First-principles data

- V2RbO6H (space group C2/c, No. 15): r2SCAN avg. Bader charge (Rb) 0.91 e, avg. Bader charge (V) 2.27 e, avg. Bader charge (O) -1.02 e, avg. Bader charge (H) 0.67 e
- Ca5Zn2Sn5 (space group Immm): r2SCAN unscreened intraband plasma energy 3.24 eV, unscreened plasma energy (minimum over polarisation directions) 2.51 eV, energy of the lowest-lying plasmon 12.19 eV, solar absorptance at zero transmittance 47 %, visible light transmission (VLT) through a 10 nm film 21 %, hyperbolic bandwidth 0.00 eV
- Bi2AuBa5O (space group P4/mmm, No. 123): r2SCAN+rVV10 (remark: metallic, and in good metals electrons carry most of the heat) K/G 2.01, speed of sound (longitudinal) 2.98 km s⁻¹, speed of sound (transverse waves) 1.63 km s⁻¹, average acoustic velocity 1.82 km s⁻¹, characteristic Debye temperature Θ 162 K, theoretical minimum κ_L 0.31 W m-1 K-1
- Ga2AgPd8 (space group C2/m, No. 12): r2SCAN ħω_p 5.05 eV, root-mean-square Fermi velocity 5.93 ×10⁵ m/s, ρλ 12.0 ×10⁻¹⁶ Ω m², min. plasma freq. 4.40 eV, maximum plasma frequency 5.84 eV, electrical resistivity times electron mean free path (ρ·λ) for transport along the best axis 8.46 ×10⁻¹⁶ Ω m²
- Ga2NiGeO6 (space group C2/c, No. 15): r2SCAN+U V_zz(Ni) 1.67 ×10²¹ V/m², quadrupole asymmetry parameter for nickel 0.20, magnitude of the Ni quadrupole coupling constant 6.55 MHz, highest NQR transition frequency for Ni 3.30 MHz, V_zz(Ga) -5.58 ×10²¹ V/m², quadrupole asymmetry parameter for gallium 0.69
- V2CsOS2 (space group P4/mmm, No. 123): r2SCAN 3p-projected electron count per S site in the occupied bands 4.9, DOS-weighted average of E − E_F over occupied S 3p states -3.74 eV
- Sc3YCa3Te8 (space group R-3m, No. 166): HSE06 calculated E_gap 0.00 eV
- Ga3Pt2Sr3 (space group Cmcm, No. 63): r2SCAN imaginary dielectric function ε_2 (interband only) at 3 eV 8.3, imaginary dielectric function ε_2 (interband only) at 5 eV 5.4
- PtGd4Si3 (space group Pm, No. 6): r2SCAN shortest Si–Si distance 2.47 angstrom, Pt–Si nearest-neighbor distance 2.57 angstrom, Gd–Pt nearest-neighbor distance 2.92 angstrom, Gd–Si nearest-neighbor distance 2.97 angstrom
- Ru4Zn2SnGe (space group P4/mmm): r2SCAN total magnetic moment per atom 0.13 Bohr magnetons per atom
- AgGdBaTe2Se (space group Cmcm, No. 63): r2SCAN+rVV10 total magnetic moment per atom 0.00 Bohr magnetons per atom
- Au3Y2La (space group P4/mmm, No. 123): r2SCAN average atomic basin volume of lanthanum from Bader analysis 23.1 Å3, average atomic basin volume of yttrium from Bader analysis 15.5 Å3, average atomic basin volume of gold from Bader analysis 30.4 Å3
- Zn6Au4Ca (space group P-6m2, No. 187): r2SCAN average atomic basin volume of calcium from Bader analysis 14.5 Å3, average atomic basin volume of gold from Bader analysis 24.2 Å3, average atomic basin volume of zinc from Bader analysis 14.0 Å3
- NaMnBr3 (space group R-3): HSE06 calculated E_gap 4.74 eV
- CaVAsO6 (space group P-31c): r2SCAN formation energy per atom -2.31 eV atom⁻¹
- ZrMn2LiSe6 (space group P-3m1, No. 164): HSE06 calculated E_g (one spin channel) 0.85 eV